Computed values

1. gas-phase reaction ZrCl4 + NH3 → ZrCl3(NH2) + HCl: ωB97M-V//PBE0-D3(BJ) (remark: not checked against measurements) ΔH_rxn at 298 K 75.2 kJ/mol, Gibbs energy change on reaction at 298 K and 1 bar 66 kJ/mol, Gibbs energy change on reaction at 500 K and 1 bar 59 kJ/mol, Gibbs energy change on reaction at 700 K and 1 bar 52 kJ/mol
2. slab model of the tetragonal Hf0.5Zr0.5O2 (110) surface (P42/nmc, free-standing, 6 cation layers), indexed on a 3.6 × 3.6 × 5.2 Å cell, Hf and Zr in alternate planes, in-plane lattice relaxed, with areas as cut, bare: one-shot HSE06 on r2SCAN+rVV10 orbitals and geometries (remark: this method missed its lab check; the k-mesh can miss a band edge) ionization energy (IE) from the bulk VBM to the mean vacuum level of the two faces 8.98 eV
3. interstitial O in amorphous InGaZnO4, at a site where it rests at charge 0 as a peroxide ion, with O bonded to Ga at 1.98 Å, Zn at 2.23 Å, In at 2.25 Å, and O bonded to Ga at 1.97 Å, Zn at 2.43 Å, Fermi level at the conduction band minimum, against ½O2: DFT-r2SCAN (remark: a learned potential made the glass; not checked against measurements, and a related check on crystals missed; a single hole may be bound too weakly; one site in one model) formation energy at charge -1 -0.27 eV
4. SiO2(101) (α-cristobalite, 4.9 NH2 nm⁻²), Hf atom (in Cl3Hf; bonded to 3 Cl, and to 3 N of the surface) of the adsorbed product of the step N-H* + HfCl4 → N-HfCl3* + HCl, adsorbed at an areal density of 0.61/nm²: r2SCAN on r2SCAN+rVV10 geometries (remark: one of several forms of this termination; the surface is metastable, as it has a lower form; the product may have lower forms) ground-state partial charge on Hf from Bader analysis 2.44 e, Bader charge of Hf with the core hole (hole charge included) 2.44 e, increase in the adsorbate's Bader electron population with the core hole (an overestimate of the charge transfer) 0.45
5. bare Re(0001), etch step ClF3(g) → ClF (on 3 Re) + F (on 1 Re) + F (on 3 Re) (ClF3 breaking its Cl-F bond), 1.05 nm² cell: rev-vdW-DF2//r2SCAN+rVV10 (remark: not checked against measurements) ΔE_rxn (separated reactants → product) -6.60 eV
6. monoclinic hafnium(IV) oxide in #14, Na_Hf center, N↑ − N↓ equivalent to 2 μB at q = +1 and 1 μB at q = 0: DFT-r2SCAN (remark: the same atoms are lower as another defect; one charge would lose its carrier to a band; the host also self-traps holes; from an extrapolated curve; such barriers missed their lab check, and real ones can be far lower) classical barrier to hole trapping by the defect in charge state 0, from configuration-coordinate curves 0.25 eV, E_b (Marcus), hole capture, q = 0 0.26 eV
7. otherwise clean Si(001)-2×1, calculated in a cell of four dimers, reaction H* + H* → H2(g) (recombinative desorption) at the two atoms of one dimer (Si-H and Si-H), 1.18 nm² cell: r2SCAN+rVV10 R(H-H) in the transition-state geometry, new bond 0.99 angstrom, R(Si-H) in the transition-state geometry, shorter of the two bonds broken 1.67 angstrom, transition-state interatomic distance of the Si–H bond broken in the reaction, larger of two values 2.04 angstrom, lower bound on the TS imaginary frequency 887 1/cm
8. amorphous indium gallium zinc oxide with an atomic ratio of In:Ga:Zn = 10:1:1, metal with a share of the trapped electrons at an O vacancy (charge 0): LAK on r2SCAN geometries (remark: such values missed their lab check, which had only other elements; a learned potential made the glass; most sites may ionize in a larger cell; some sites include a lasting rearrangement of the glass) mean abs(C_Q) of ¹¹⁵In over 27 sites where the atom is In 184 MHz, min. absolute ¹¹⁵In QCC (C_Q, 27 In sites) 69 MHz, ¹¹⁵In C_Q magnitude (max. of 27 In sites) 362 MHz, variability (1 SD) in the magnitude of the ¹¹⁵In QCC (C_Q) across 27 In-occupied sites 68 MHz, mean absolute ¹¹⁵In NQCC (C_Q) for the 3 sites with 3 O in the first coordination shell 257 MHz, mean absolute ¹¹⁵In NQCC (C_Q) for the 15 sites with 4 O in the first coordination shell 183 MHz
9. bare, unpassivated (100) TiN, Si atom (in Cl3Si; bonded to 3 Cl, and to Ti of the surface) of reacted SiCl4 (split into Cl3Si (on Ti) and Cl (on Ti)), adsorbed at an areal density of 0.86/nm²: r2SCAN ΔSCF on r2SCAN+rVV10 geometries (remark: its lab check passed, but had no case like this; other products may be lower) silicon 2p3/2 electron binding energy below the Fermi level after calibration against a single experimental peak 101.94 eV
10. the gas-phase dissociative electron attachment e⁻ + HfCp2Cl → HfCpCl⁻ + Cp: r2SCAN-D4//ωB97X-D3(BJ) (remark: not checked against measurements) thermodynamic threshold (T = 0 K) 3.80 eV
11. the gas-phase dissociation HfCl3(StBu) → HfCl3 + StBu: B2GP-PLYP-D3(BJ)//ωB97X-D3(BJ) (remark: not checked against measurements) bond strength (BDE, 0 K) 4.09 eV
12. an O vacancy with added F near the interface of amorphous Al2O3 on bixbyite In2O3(001), 0.0 Å into the bixbyite In2O3 from interface 1: DFT-r2SCAN (remark: one site in one model; shallow levels aren't counted) equilibrium charge state at any Fermi energy within the band gap of bixbyite-phase In2O3 1 e
13. gas-phase reaction SnH3(iPr) → SnH2 + C3H8: ωB97M(2)//PBE0-D3(BJ) (remark: not checked against measurements) ΔH‡ (298 K), one step 221.9 kJ/mol
14. pseudomorphic W on O-terminated TiN(111) (1 ML O at the next N positions): r2SCAN+rVV10 (remark: this method missed its lab check on wetting; an idealized termination) energy per atom to add ML 1, referenced to strain-free bulk metal (negative if wetting) 2.67 eV, formation energy per atom of monolayer 2 relative to the unstrained bulk metal -0.01 eV, formation energy per atom of monolayer 3 relative to the unstrained bulk metal 0.72 eV, energy per unit area to cover the bare substrate with one monolayer taken from the bulk metal 5.54 J/m2, first-layer binding energy per atom with respect to isolated gas-phase atoms (positive if bound) 5.68 eV
15. the transition state of the gas-phase ligand exchange TaI5 + SiH3N(CH3)2 → Ta(N(CH3)2)I4 + SiH3I, singlet path: ωB97X-D3(BJ) r(Ta–I) for the bond being broken 2.84 angstrom, Ta–I Mayer BO (bond being broken) 0.68, r(Si–N) for the bond being broken 2.16 angstrom, Si–N Mayer BO (bond being broken) 0.46, Ta-N distance (forming bond) 2.18 angstrom, Mayer bond index for the forming Ta-N bond 0.66
16. the gas-phase dissociation RhMeF → RhMe + F: ωB97M-V//ωB97X-D3(BJ) (remark: not checked against measurements; a ground state's spin is unsure) bond strength (BDE, 0 K) 3.88 eV